{"compound": "Ir", "space_group": "Fm-3m", "system": "cleavage along a (111) plane doped with Ca at Ir sites, 3.91 Ca atoms/nm² (1 per 4 primitive surface cells), charge-neutral supercell, cleaved between atomic layers 2.22 Å apart", "method": "RPBE on rescaled r2SCAN geometries", "remark": "not checked against measurements", "change in work of separation per Ca solute atom vs. the undoped crystal, without surface relaxation [eV]": -0.56, "σ_max of the rigid traction–separation curve (estimated at the r²SCAN peak position) [GPa]": 32.0, "estimated change in peak cohesive stress (σ_max − σ_max,pure)/σ_max,pure at the r2SCAN peak-traction opening [%]": -14.4}